Calculated properties

When CuZn2ScSe4 in I-42m (-1% biaxial strain in the (001) plane) is calculated with GGA-PBE, the energy relative to the unstrained cell is 1.036 meV/atom.
When ordered Sn$_{0.5}$Si$_{0.125}$Ge$_{0.375}$ in Cm, #8 (ε$_{biax}$ = +3% in the (001) plane) is calculated with PET-OMAD-S (machine-learned potential), the energy relative to the unstrained cell is 12.87 meV/atom and the mean in-plane stress, positive in tension is 2.361 GPa.